Calculated properties

amorphous indium gallium zinc oxide with an atomic ratio of In:Ga:Zn = 5:1:6, O atom (bonded to 3 In and 1 Zn; 3.38 Å from the defect) at an O vacancy holding two H (charge +2; as one H on metal and a hydroxyl; the missing O was bonded to 1 In and 3 Zn; nearest metals Zn at 1.8 Å, In at 2.0 Å, Zn at 2.4 Å, Zn at 2.4 Å and In at 3.6 Å) by LAK on r2SCAN geometries (remark: such values missed their lab check; a learned potential made the glass; includes a lasting rearrangement of the glass) => oxygen-17 quadrupolar coupling C_Q 2.50 MHz
amorphous indium gallium zinc oxide with an atomic ratio of In:Ga:Zn = 3:1:2, O atom (bonded to 2 In and 1 Ga at 1.86 to 2.15 Å), quenched, defect-free, sample ID 5 by LAK on r2SCAN geometries (remark: such values missed their lab check; a learned potential made the glass) => oxygen-17 quadrupolar coupling C_Q 5.22 MHz
am-InGaZnO4, O atom (bonded to 2 In and 1 Ga; 3.36 Å from the defect) at interstitial H (charge -1; as a hydroxyl; nearest metals Zn at 2.4 Å, In at 2.6 Å, In at 2.6 Å, Zn at 2.8 Å and In at 3.2 Å) by DFT-r2SCAN (remark: such values missed their lab check; a learned potential made the glass; it may ionize in a larger cell; metals trap two of the electrons, and in HSE06 such forms are almost never as stable as charge +1; includes a lasting rearrangement of the glass) => oxygen-17 quadrupolar coupling C_Q 4.19 MHz, asymmetry η_Q of the quadrupole coupling tensor 0.67
amorphous indium gallium zinc oxide with an atomic ratio of In:Ga:Zn = 4:2:3, O atom (bonded to 3 In and 1 Zn; 3.35 Å from the defect) at interstitial H (charge -1; as a hydroxyl; nearest metals In at 2.6 Å, In at 2.8 Å, Zn at 2.8 Å, In at 2.9 Å and Zn at 3.0 Å) by HSE06 on r2SCAN geometries (remark: such values missed their lab check; a learned potential made the glass; it may ionize in a larger cell; metals trap two of the electrons, and in HSE06 such forms are almost never as stable as charge +1) => oxygen-17 quadrupolar coupling C_Q 2.78 MHz